Calculated properties

r²SCAN+D3(BJ) gives monoclinic MgZn₂AsClI₂ (#6) a mean electronic relative permittivity of 4.707 and a long-wavelength refractive index (mean over directions) of 2.170. GGA-PBEsol predicts that tetragonal MgInZr₈Ag₂ (#139) (remark: doubtful: it relaxed to a cell whose proportions differ from the given one's by over 8%; without LO-TO splitting) has a highest zone-center phonon frequency of 245 cm-1.